O on F's site next to interstitial F in CaF2 (Fm-3m) (charge 0, atom: Ca with 7 F at 2.29 to 2.34 Å and 1 O at 2.67 Å, 2.7 Å from the defect) was studied in HSE06 ΔSCF on r2SCAN geometries (remark: such values missed their lab check, which had only other elements; the ground state's spin is unsure), where its Ca 2p core-level shift relative to the perfect crystal equals 0.24 eV.
Ca on Y's site next to a vacancy of O in cubic Y2O3 (Ia-3) (charge +1, on the Y site with 6 O at 2.28 Å, atom: Ca with 5 O at 2.22 to 2.34 Å, part of the defect) was studied in PBEsol ΔSCF on r2SCAN geometries (remark: such values missed their lab check, which had only other elements), where its Ca 2p core-level shift with respect to Ca_Y in the -1 charge state equals 0.66 eV.